Computed values

As8Bi14GeS12Tc (#156) / r²SCAN+rVV10 / computed band gap 0.69 eV
IrKO4 (#88) / HSE06 hybrid DFT / computed band gap 2.12 eV
Li2Mg2SiSr2Te3 (#6) / DD-r²SCANH with spin-orbit coupling / computed band gap 1.83 eV
CaF6Sr2 (#139) / r²SCAN+rVV10 / computed band gap 7.55 eV